First-principles data

compound; space group; method; formation energy per atom [eV per atom]
SrCuCrTe3; Cmcm; r²SCAN+rVV10; -0.82